At the DFT (r2SCAN) level, interstitial O near SiO2 on Si-strained Si0.75Ge0.25(001) (3.7 Å past interface 2 into the amorphous SiO2, for q = 0 bound to 1 O + 1 Si, for q = -2 bound to 2 Si) (remark: one site in one model; the defect moves or rebonds away from this site; its depth differs with its charge; the same calculation in HSE06 missed its lab check) shows an ε(-1/-2) − E_VBM, Si0.75Ge0.25 of 0.30 eV.